Calculated properties

- platinum monosulfide (space group P4_2/m), +1.5% [100]/[001] shear strain: PET-OMat-S (machine-learned potential) E_strain 0.598 meV atom⁻¹, τ 0.734 GPa
- NpNi2Si2 (space group I4/mmm), +1.5% (110) biaxial strain: SevenNet-0 (machine-learned potential) E_strain 3.490 meV atom⁻¹, average in-plane normal stress (+ tensile, − compressive) 2.525 GPa
- NbW8 (space group I4/mmm), -3% (001) biaxial strain: GFN1-xTB (tight binding) E_strain 39.70 meV atom⁻¹, average in-plane normal stress (+ tensile, − compressive) -12.52 GPa
- YLu2Sc3Pd6 (space group Immm), -1% uniaxial strain along [001]: PET-OMat-S (machine-learned potential) E_strain 0.491 meV atom⁻¹, uniaxial stress (+ tensile, − compressive) -0.812 GPa
- In5GaAlP7 (space group R3m), +2.4% biaxial strain in the (0001) plane: PET-OMat-S (machine-learned potential) E_strain 11.57 meV atom⁻¹, average in-plane normal stress (+ tensile, − compressive) 3.015 GPa
- SrCuMnGe2 (space group I-4m2), +3% strain along [001], no Poisson relaxation: HSEsol (remark: doubtful) E_strain 6.335 meV atom⁻¹, uniaxial stress (+ tensile, − compressive) 3.341 GPa
- Ga2Al2BAs5 (space group R3m), -3.6% uniaxial strain along [0001]: GFN1-xTB (tight binding) E_strain 10.43 meV atom⁻¹, uniaxial stress (+ tensile, − compressive) -4.388 GPa
- hafnium orthosilicate (space group F-43m), +2.4% uniaxial strain parallel to [110]: DFT-r2SCAN E_strain 2.784 meV atom⁻¹, uniaxial stress (+ tensile, − compressive) 1.644 GPa
- ordered In0.25Al0.5Ga0.25Sb0.75As0.25 (space group Pm), +2% (001) biaxial strain: SevenNet-l3i5 (machine-learned potential) E_strain 5.404 meV atom⁻¹, average in-plane normal stress (+ tensile, − compressive) 1.423 GPa
- B20 cobalt monogermanide, -3.6% (001) biaxial strain: DFT-PBEsol E_strain 32.64 meV atom⁻¹, average in-plane normal stress (+ tensile, − compressive) -12.48 GPa
- beryllia (space group P4_2/mnm), -1% (001) biaxial strain: Tersoff (force field) E_strain 3.026 meV atom⁻¹, average in-plane normal stress (+ tensile, − compressive) -6.200 GPa
- alpha-arsenic tritelluride (space group C2/m), +3% [001]/[010] shear strain: PET-OMat-S+D3(BJ) (machine-learned potential) E_strain 3.034 meV atom⁻¹, τ 1.174 GPa
- tetragonal perovskite BTO, +1.2% uniaxial strain parallel to [110]: vdW-DF-C09 E_strain 1.660 meV atom⁻¹, uniaxial stress (+ tensile, − compressive) 3.314 GPa
- ordered Ta0.5Nb0.5N (space group Imm2), +2.4% equibiaxial strain in (001), other strain components zero: PET-MAD-S 1.6 (machine-learned potential) E_strain 25.80 meV atom⁻¹, average in-plane normal stress (+ tensile, − compressive) 15.33 GPa
- Rb2K2CdBi2 (space group R-3m), -1% (10-10) biaxial strain: DFT-r2SCAN E_strain 0.929 meV atom⁻¹, average in-plane normal stress (+ tensile, − compressive) -0.269 GPa
- Fe5Ga2Si (space group I4/mmm), -0.75% biaxial strain in the (001) plane: SevenNet-0 (machine-learned potential) E_strain 0.409 meV atom⁻¹, average in-plane normal stress (+ tensile, − compressive) -0.717 GPa
- In2Ti2O7 (space group C2/m), -1% biaxial strain in the (001) plane: DFT-r2SCAN E_strain 2.056 meV atom⁻¹, average in-plane normal stress (+ tensile, − compressive) -2.194 GPa
- Rb2Cu2TiS4 (space group P42/mcm), +1% biaxial strain in the (001) plane, other dimensions held: DFT-PBEsol E_strain 1.090 meV atom⁻¹, average in-plane normal stress (+ tensile, − compressive) 0.993 GPa
- ordered MnAl1.5Ga1.5 (space group C222), +2.4% equibiaxial strain in (001), other strain components zero: DFT-HSE06 (remark: doubtful) E_strain 8.786 meV atom⁻¹, average in-plane normal stress (+ tensile, − compressive) 3.327 GPa
- spinel titanium(IV) sulfide, -1.6% uniaxial strain parallel to [001]: r2SCAN-L E_strain 1.096 meV atom⁻¹, uniaxial stress (+ tensile, − compressive) -0.968 GPa
- CSi5 (space group R32), +1% equibiaxial strain in (0001), other strain components zero: DFT-PBEsol E_strain 2.849 meV atom⁻¹, average in-plane normal stress (+ tensile, − compressive) 2.828 GPa
- B1 strontia, +1% (110) biaxial strain: PET-OMAD-S (machine-learned potential) E_strain 1.848 meV atom⁻¹, average in-plane normal stress (+ tensile, − compressive) 1.746 GPa
- Pb6CdS7 (space group I4/mmm), -0.5% biaxial strain in the (001) plane: PET-OMAD-S (machine-learned potential) E_strain 0.544 meV atom⁻¹, average in-plane normal stress (+ tensile, − compressive) -0.704 GPa
- InAl3S4 (space group P63mc), +2% biaxial strain in the (0001) plane: rev-vdW-DF2 E_strain 6.515 meV atom⁻¹, average in-plane normal stress (+ tensile, − compressive) 2.279 GPa